1. the reactant complex of the gas-phase protolysis Rh(OH)Cl2 + H2O → Rh(OH)2Cl + HCl, singlet: ωB97X-D3(BJ) Rh-Cl internuclear distance for the bond broken in going from reactants to products 2.19 Å, Rh-Cl MBO (bond broken on reaction) 1.00, H-O internuclear distance for the bond broken in going from reactants to products 0.97 Å, H-O MBO (bond broken on reaction) 0.94, Rh-O bond distance (bond that forms during the reaction) 2.15 Å, Mayer bond order of the Rh–O bond formed in the reaction 0.38
2. transition state for the gas-phase protolysis reaction RhCl(CO)2 + CH3CH2OH → Rh(CH3CH2O)(CO)2 + HCl, reaction path with spin multiplicity 1: ωB97X-D3(BJ) Rh-Cl distance (breaking bond) 3.07 Å, MBO of the breaking Rh–Cl bond 0.22, H-O distance (breaking bond) 1.23 Å, MBO of the breaking H–O bond 0.40, incipient Rh–O bond distance 2.05 Å, forming-bond Rh-O Mayer BO 0.42